At the DFT-PBEsol level, polar orthorhombic (Pca21) Hf0.5Zr0.5O2 with Se on 3.12% of the anion sites (zero external stress, random alloy modelled by one Hf16Zr16O62Se2 SQS) (remark: not checked against measurements) shows a direction-averaged optical permittivity of 5.70.
At the DFT-PBEsol level, ZrO2 in the tetragonal P42/nmc structure with Sr replacing 6.25% of the cations, charge-balanced by vacancies on 3.12% of the O sites (epitaxial constraint: polar phase (111), biaxial strain +2%, orientation of lowest energy for this phase, 1 SQS, Zr30Sr2O62) (remark: not checked against measurements; the tetragonal cell is distorted, and is tetragonal only on average; the atoms moved further after the cell was relaxed, which leaves some stress) shows a direction-averaged optical permittivity of 5.33.
At the r2SCAN+rVV10 level, Hf0.5Zr0.5O2 with the tetragonal P42/nmc structure (epitaxial constraint: polar phase (001), biaxial strain -2%, orientation of lowest energy for this phase, 1 SQS, Hf16Zr16O64) (remark: not checked against measurements) shows a direction-averaged optical permittivity of 4.94.
At the r2SCAN+rVV10 level, P42/nmc tetragonal ZrO2:(Nb,N), Nb on 12.5% of cation sites, N on 6.25% of anion sites (zero external stress, random alloy modelled by one Zr28Nb4O60N4 SQS) (remark: not checked against measurements) shows a direction-averaged optical permittivity of 5.45.
At the hybrid DFT (HSE06) level, polar orthorhombic (Pca21) Hf0.5Zr0.5O2 with La on 6.25% of the cation sites, Ga on 6.25% of the cation sites and compensating vacancies on 3.12% of the O sites (stress-free, one quasi-random Hf14Zr14La2Ga2O62 cell) (remark: not checked against measurements) shows a direction-averaged optical permittivity of 4.47.
At the DFT (r2SCAN) level, lutetium and tantalum co-doped Hf0.5Zr0.5O2, monoclinic P21/c polymorph, 3.12% and 3.12% of cation sites respectively (zero external stress, random alloy modelled by one Hf15Zr15LuTaO64 SQS) (remark: not checked against measurements) shows a direction-averaged optical permittivity of 4.71.
According to DFT-PBEsol, tetragonal (P42/nmc) ZrO2 with Y on 6.25% of the cation sites and compensating vacancies on 1.56% of the O sites (clamped to the polar phase's (001) plane at +2% biaxial strain, in its own lowest orientation, one quasi-random Zr30Y2O63 cell) (remark: not checked against measurements; the tetragonal cell is distorted, and is tetragonal only on average) has a direction-averaged optical permittivity of 5.26.
At the DFT (LDA) level, monoclinic P21/c ZrO2 with 6.25% cation-site Er doping and 1.56% of O sites vacant for charge compensation (zero external stress, random alloy modelled by one Zr30Er2O63 SQS) (remark: not checked against measurements) shows a direction-averaged optical permittivity of 5.19.
At the DFT-PBEsol level, tetragonal (P42/nmc) ZrO2 with In on 12.5% of the cation sites and Ta on 12.5% of the cation sites (stress-free, one quasi-random Zr24In4Ta4O64 cell) (remark: not checked against measurements) shows a direction-averaged optical permittivity of 5.53.
At the r2SCAN+rVV10 level, tetragonal (P42/nmc) ZrO2 with Al on 6.25% of the cation sites and compensating vacancies on 1.56% of the O sites (stress-free, one quasi-random Zr30Al2O63 cell) (remark: not checked against measurements) shows a direction-averaged optical permittivity of 4.97.
According to DFT-PBEsol, polar Pca2₁ ZrO2 containing Pr on 6.25% of cation sites together with compensating O-site vacancies on 1.56% of O sites (zero external stress, random alloy modelled by one Zr30Pr2O63 SQS) (remark: not checked against measurements) has a direction-averaged optical permittivity of 5.45.
According to DFT-PBEsol, gallium and fluorine co-doped monoclinic ZrO2 (P21/c) with cation-site and anion-site dopant fractions of 6.25% and 3.12% respectively (zero external stress, random alloy modelled by one Zr30Ga2O62F2 SQS) (remark: not checked against measurements) has a direction-averaged optical permittivity of 5.18.
According to r2SCAN+rVV10, yttrium and niobium co-doped HfO2, monoclinic P21/c polymorph, 6.25% and 6.25% of cation sites respectively (zero external stress, random alloy modelled by one Hf28Y2Nb2O64 SQS) (remark: not checked against measurements) has a direction-averaged optical permittivity of 4.67.
According to DFT-PBEsol, P42/nmc tetragonal ZrO2:(Ta,N), Ta on 12.5% of cation sites, N on 6.25% of anion sites (zero external stress, random alloy modelled by one Zr28Ta4O60N4 SQS) (remark: not checked against measurements) has a direction-averaged optical permittivity of 5.85.
According to hybrid DFT (HSE06), monoclinic P21/c ZrO2 with 6.25% cation-site Yb doping and 1.56% of O sites vacant for charge compensation (zero external stress, random alloy modelled by one Zr30Yb2O63 SQS) (remark: not checked against measurements) has a direction-averaged optical permittivity of 4.44.
According to DFT (r2SCAN), polar Pca2₁ Hf0.5Zr0.5O2 containing Eu on 18.8% of cation sites together with compensating O-site vacancies on 4.69% of O sites (zero external stress, random alloy modelled by one Hf13Zr13Eu6O61 SQS) (remark: not checked against measurements; the polar phase is strongly distorted; a more distorted form of the stress-free polar phase is lower) has a direction-averaged optical permittivity of 4.68.
According to r2SCAN+rVV10, tetragonal (P42/nmc) ZrO2 with Al on 6.25% of the cation sites and compensating vacancies on 1.56% of the O sites, with the dopants filling adjacent cation planes in turn, normal to the polar phase's b axis (stress-free, Zr30Al2O63 cell) (remark: not checked against measurements) has a direction-averaged optical permittivity of 5.02.
At the DFT (r2SCAN) level, t-phase ZrO2 (space group P42/nmc) with 3.12 cation% Sc and 3.12 cation% V (zero external stress, random alloy modelled by one Zr30ScVO64 SQS) (remark: not checked against measurements) shows a direction-averaged optical permittivity of 5.11.
At the DFT-PBEsol level, monoclinic (P21/c) HfO2 with Ta on 12.5% of the cation sites and compensating vacancies on 3.12% of the cation sites (stress-free, one quasi-random Hf27Ta4O64 cell) (remark: not checked against measurements) shows a direction-averaged optical permittivity of 5.04.
At the DFT (r2SCAN) level, P42/nmc tetragonal ZrO2:(Sc,F), Sc on 12.5% of cation sites, F on 6.25% of anion sites (zero external stress, random alloy modelled by one Zr28Sc4O60F4 SQS) (remark: not checked against measurements; the tetragonal cell is distorted, and is tetragonal only on average) shows a direction-averaged optical permittivity of 4.85.
At the DFT-PBEsol level, HfO2 in the tetragonal P42/nmc structure with In replacing 18.8% of the cations, charge-balanced by vacancies on 4.69% of the O sites (zero external stress, random alloy modelled by one Hf26In6O61 SQS) (remark: not checked against measurements; the tetragonal cell is distorted, and is tetragonal only on average) shows a direction-averaged optical permittivity of 5.09.
At the r2SCAN+rVV10 level, monoclinic (P21/c) HfO2 with Er on 18.8% of the cation sites and compensating vacancies on 4.69% of the O sites (stress-free, one quasi-random Hf26Er6O61 cell) (remark: not checked against measurements) shows a direction-averaged optical permittivity of 4.40.
According to DFT (r2SCAN), the tetragonal polymorph of Hf0.5Zr0.5O2 (P42/nmc) with cerium replacing 3.12% of the host cations (zero external stress, random alloy modelled by one Zr16Hf15CeO64 SQS) (remark: not checked against measurements) has a direction-averaged optical permittivity of 4.98.
According to DFT-PBEsol, Al/Ta co-substituted Pca2₁ HfO2 (Al on 6.25% of cation sites, Ta on 6.25% of cation sites) (zero external stress, random alloy modelled by one Hf28Al2Ta2O64 SQS) (remark: not checked against measurements) has a direction-averaged optical permittivity of 5.13.